With DFT-HSE06, we obtain for a (110) slab of TiAg<sub>2</sub>Al (approximately 8 Å thick, with Nb on the outermost Ti sites) a mean density of states in a window of roughly ±0.2 eV centred on E<sub>F</sub> of 0.590 states/eV per atom.

Calculations on C-site B (B<sub>C</sub>) in TaMoC<sub>2</sub> (P-3m1) (1 in every 18 substituted) with DFT-PBEsol yield a mean density of states in a window of roughly ±0.4 eV centred on E<sub>F</sub> of 0.583 states/eV per atom.

With DFT-HSE06, we obtain for MnRu<sub>2</sub>Sn(110) surface (Fm-3m) (6.5 Å slab) (remark: not the ground state; doubtful) a spin polarization near the Fermi level of 32.53 %.

Calculations on a (101) slab of RbIF (approximately 8 Å thick, indexed in the ordered unit cell, with Cs on the outermost Rb sites) with optB88-vdW yield a calculated band-gap energy of 1.62 eV.

With DFT-r2SCAN, we obtain for full-Heusler Ba<sub>2</sub>AuSb a cell parameter a of 8.268 Å.

Calculations on rutile vanadium dioxide (P4<sub>2</sub>/mnm) with DFT-PBEsol yield a mean density of states in a window of roughly ±0.4 eV centred on E<sub>F</sub> of 0.541 states/eV per atom, a spin polarization near the Fermi level of 69.67 % and a highest spin moment of any atom of 0.862 μ_B.

Calculations on Ti4ZnAlC2 (Amm2) with DFT-r2SCAN yield a cell parameter a of 13.69 Å, a b-axis length of 3.048 Å, a unit-cell parameter c of 5.281 Å, a crystal density of 4.640 g cm⁻³, a mean nearest-neighbour distance of 2.295 Å and a mean Ti–neighbor distance (3 nearest neighbors) of 2.104 Å.

Calculations on a neutral Se antisite on the vanadium site (Se<sub>V</sub>) (site 2 of 3) in V<sub>5</sub>Se<sub>8</sub> (C2/m) (26-atom supercell, Se-rich conditions) with DFT-PBEsol (remark: doubtful) yield a formation enthalpy of 1.51 eV.